Sc2NiGeSi (C2/m, #12) | r2SCAN | magnetic moment per atom: 0.1 μ_B/atom
MnAu4 (Immm, #71) | r2SCAN | magnetic moment per atom: 0.9 μ_B/atom; vs measured: MnAu4 (Ni4Mo type, I4/m): saturation moment per atom = 0.83 μB (extrapolated to 0 K)